Simulation summary

In the lab, CaMnO3 (perovskite, Pnma) shows an ordered moment of 2.7 μB (for Mn, 97% of Mn as Mn4+). With vdW-DF-cx, we obtain for tetragonal calcium manganite a maximum local spin moment of 2.496 μB. With DFT (PBEsol), we obtain for cubic TiNbCl6 (Fm-3m, no. 225) (1 GPa) a mean atomic volume of 26.5 Å³/atom. In experiments on SiSe2 (Ibam), the density is 3.65 g/cm³. Calculations on trigonal silicon diselenide (P3_121, no. 152) with r2SCAN meta-GGA yield a crystallographic density Dx of 4.005 g/cc, an average nearest-neighbour interatomic distance of 2.297 Å, a unit cell dimension a of 6.069 Å, a lattice parameter c of 7.254 Å and a d_min(Si–any atom) of 2.297 Å. Calculations on Mg2ZnO3 (P-3m1) (+1.6% uniaxial strain along [0001]) with GW (G0W0 from PBE) yield a calculated band gap Eg of 5.07 eV. With DFT-LDA, we obtain for monoclinic CdSnSi2O7 (C2, no. 5) (remark: doubtful: it includes the strain energy of another functional's geometry) a formation enthalpy of -2.42 eV/atom. In the lab, ZnSe0.5Te0.5 (alloy, F-43m) shows a band gap of 2.3 eV. With HSE06@PBE, we obtain for trigonal Zn2SeTe (P3m1, no. 156) a calculated band gap Eg of 1.36 eV. With DFT (PBEsol), we obtain for tetragonal Ca2MnFeSi2 (P-4m2, no. 115) (under +6.75% shear between [001] and [100]) an average nearest-neighbour interatomic distance of 2.525 Å, a shortest Ca–X distance (X in the first shell) of 2.933 Å and a longest center-to-vertex distance in the Ca coordination polyhedron of 3.176 Å. Calculations on trigonal Al6P5As (P3m1, no. 156) with GFN1-xTB (tight binding) (remark: without LO-TO splitting) yield a highest phonon wavenumber at q = 0 (without LO–TO splitting) of 430 cm^-1. Calculations on monoclinic HfZrTi2O8 (Cm, no. 8) with r2SCAN meta-GGA yield a unit cell dimension a of 12.68 Å, a length of lattice vector b of 3.862 Å, a lattice parameter c of 6.795 Å, a crystallographic density Dx of 5.143 g/cc, an average nearest-neighbour interatomic distance of 1.913 Å and an angle β between the conventional lattice vectors a and c of 106.7 degrees. With Stillinger-Weber (force field), we obtain for a nanosheet of Mo2SeS3 (biaxial in-plane strain ε = -0.8%) a total energy per atom referenced to zero strain of 1.596 meV atom⁻¹ and an average in-plane stress (tensile positive) of -1.108 N/m. With PW91+U, we obtain for monoclinic Ag2CoSnO4 (C2/m, no. 12) (ferromagnetically ordered) a net spin moment of 0.38 μB/atom. With DFT (PBEsol), we obtain for orthorhombic HfZrN2 (Pmma, no. 51) a mean atomic volume of 11.6 Å³/atom. With DFT-LDA, we obtain for calcite-type indium borate (biaxially strained by -4.5% in the (10-10) plane) a harmonic average of the effective mass of holes over crystal directions of 1.308 m_e. Calculations on rhombohedral Nb3Cr8Al (R3m, no. 160) with DFT (PBE) yield a mean atomic volume of 13.7 Å³/atom. Calculations on orthorhombic TaWAs2 (Pmm2, no. 25) (-3.6% biaxial strain parallel to (100), zero out-of-plane strain) with DFT (PBEsol) yield a wavenumber of the lowest-lying optical phonon at the Brillouin zone centre (negative if imaginary) of 74.42 cm^-1. Calculations on ScAlSb2 (P4/mmm) with r2SCAN meta-GGA yield a formation enthalpy of -0.46 eV/atom. With PBEsol+D3(BJ), we obtain for orthorhombic Li3Ag2F5 (Immm, no. 71) a CBM effective mass of 0.86 m_e. With DFT (PBEsol), we obtain for monoclinic Cs4V2S5 (Cm, no. 8) (biaxially strained by -2.4% in the (010) plane) a net spin moment of 0.36 μB/atom. With PBE+U, we obtain for trigonal Li2V6TlO12 (P-3, no. 147) a formation enthalpy of -2.36 eV/atom. With HSE06 hybrid DFT, we obtain for EuGaO3 (C2/m) (-1.6% uniaxial strain along [100]) a maximum local spin moment of 5.888 μB. With DFT (PBEsol), we obtain for tetragonal ZrMnAuIn (P4mm, no. 99) (remark: doubtful: it includes the strain energy of another functional's geometry) a formation enthalpy of -0.15 eV/atom. Calculations on a nanosheet of sodium hexachloroniobate (biaxial in-plane strain ε = +1.5%) with DFT (PBE) yield an electron affinity χ of 5.41 eV. With r2SCAN meta-GGA, we obtain for tetragonal CaCu2O4 (I4_1/a, no. 88) (remark: doubtful) a harmonic average of the effective mass of holes over crystal directions of 5.058 m_e. Calculations on cubic perovskite lanthanum aluminate (biaxially strained by +1.5% in the (001) plane) with MACE-MPA-0+D3(BJ) (machine-learned potential) yield a total energy per atom referenced to zero strain of 5.598 meV atom⁻¹ and an average in-plane stress (tensile positive) of 5.351 GPa.